According to RPBE-D3//r2SCAN+rVV10, CO adsorbed on α-quartz SiO2(10-10) with 7.6 vicinal silanols per nm² (coverage 0.76 per nm², intact) (remark: the same calculation in r2SCAN+rVV10 missed its lab check) has an adsorption energy (negative if bound) of -0.16 eV.
According to r2SCAN+rVV10, CH3CH(OH)CH3 on a clean aluminum (111) surface (molecularly adsorbed at 0.91 per nm²) (remark: this method missed its lab check) has an adsorption energy (negative if bound) of -0.69 eV.
At the rev-vdW-DF2 level, Al(CH3CH(CH2)CH3)3 adsorbed on Al-terminated θ-CuAl2(001) precovered with 1.6 hfac per nm² (1.83 nm² cell, hfac: hexafluoroacetylacetonate) (remark: this method missed its lab check on clean surfaces; the surface itself rearranges; it may split as it lands) shows an adsorption energy E<sub>ads</sub> (negative = bound) of -0.85 eV.
At the r2SCAN+rVV10//rev-vdW-DF2 level, SiHCl3 adsorbed on Si-terminated CoSi2(111) precovered with 3.6 CO per nm² (1.12 nm² cell) (remark: the same calculation in rev-vdW-DF2 missed its lab check on clean surfaces) shows an adsorption energy E<sub>ads</sub> (negative = bound) of -0.49 eV and an adsorption energy penalty vs. the clean surface (positive = weaker binding) of -0.09 eV.
At the rev-vdW-DF2 level, BH<sub>3</sub>(ad) on a Mo(321) slab preloaded with 1.8 acac ligands per nm² (1.67 nm² cell, acac: acetylacetonate) (remark: this method missed its lab check on clean surfaces; the layer has a lower arrangement that the search missed) shows an adsorption energy E<sub>ads</sub> (negative = bound) of -3.02 eV.
At the HSE06-D3//r2SCAN+rVV10 level, HfCp(NMe2)3 adsorbed on fluorinated bixbyite In2O3(111), with 3.4 bridging F per nm² (molecularly adsorbed at 0.56 per nm²) (remark: not checked against measurements; a bond of the surface opens) shows an adsorption energy (negative if bound) of -2.61 eV.
According to ωB97M-V//r2SCAN+rVV10, Zr(NEtMe)4 adsorbed on a free monolayer of WS2 (molecularly adsorbed at 0.72 per nm²) (remark: not checked against measurements) has an adsorption energy (negative if bound) of -1.04 eV.
According to r2SCAN+rVV10, MgCp2 adsorbed on bare cubic TaN(100), distorted (molecularly adsorbed at 0.65 per nm²) (remark: this method missed its lab check; partly dissociated, with a bond stretched by over 18%; the thin slab distorts; the surface is metastable, as it has a lower form) has an adsorption energy (negative if bound) of -2.05 eV.
According to ωB97M-V//r2SCAN+rVV10, TaCl<sub>5</sub>* on β-Ga<sub>2</sub>O<sub>3</sub>(010) fluorinated with 2.9 on-top and 8.7 bridging F per nm² (molecularly adsorbed at 0.73 per nm²) (remark: not checked against measurements; the surface is metastable, as it has a lower form) has an adsorption energy (negative if bound) of -2.10 eV.
At the RPBE-D3//r2SCAN+rVV10 level, ZnEt2 adsorbed on diamond(111), with one H on each top C atom (molecularly adsorbed at 1.14 per nm²) (remark: not checked against measurements) shows an adsorption energy (negative if bound) of -0.50 eV.
According to r2SCAN+rVV10//rev-vdW-DF2, Ru(hfac)2(CO)2 adsorbed on Ru(0001) precovered with 12.6 Si per nm² (1.59 nm² cell, hfac: hexafluoroacetylacetonate) (remark: the same calculation in rev-vdW-DF2 missed its lab check on clean surfaces; an adsorbed state may be short-lived; the layer has a lower arrangement that the search missed; the search may have missed a lower arrangement of the layer) has an adsorption energy E<sub>ads</sub> (negative = bound) of -1.49 eV.
At the RPBE//rev-vdW-DF2 level, CH3 adsorbed on Rh(111) precovered with 1.9 (EtCp) per nm² (1.57 nm² cell) (remark: the same calculation in rev-vdW-DF2 missed its lab check on clean surfaces) shows an adsorption energy E<sub>ads</sub> (negative = bound) of -1.28 eV.
At the HSE06-D3//r2SCAN+rVV10 level, acetic acid adsorbed on bare tetragonal SrTiO3(001), TiO2-ended (molecularly adsorbed at 0.83 per nm²) (remark: the real surface's reconstruction is left out; at best metastable, as a reacted form is lower in r2SCAN+rVV10) shows an adsorption energy (negative if bound) of -1.37 eV.
At the optB88-vdW//rev-vdW-DF2 level, Ir(MeCp)(cod) adsorbed on Ir(111) precovered with 3.7 N per nm² (1.61 nm² cell, cod: 1,5-cyclooctadiene) (remark: the same calculation in rev-vdW-DF2 missed its lab check on clean surfaces) shows an adsorption energy E<sub>ads</sub> (negative = bound) of -1.49 eV and an adsorption energy penalty vs. the clean surface (positive = weaker binding) of -0.13 eV.
At the rev-vdW-DF2 level, Al(CH<sub>2</sub>CHCH<sub>2</sub>)Cl<sub>2</sub> adsorbed on the (100) facet of NiAl with Al as the terminating layer (remark: this method missed its lab check) shows an adsorption energy E<sub>ads</sub> (negative = bound) of -3.30 eV and a formation energy relative to Al(s), CH<sub>4</sub>(g), HCl(g) and H<sub>2</sub>(g) of -2.05 eV.
At the rev-vdW-DF2 level, AlH2(acac) adsorbed on Al/Ru-terminated RuAl(110) (acac: acetylacetonate) (remark: this method missed its lab check) shows an adsorption energy E<sub>ads</sub> (negative = bound) of -3.76 eV and a formation energy relative to Al(s), CH<sub>4</sub>(g), H<sub>2</sub>O(g) and H<sub>2</sub>(g) of 0.47 eV.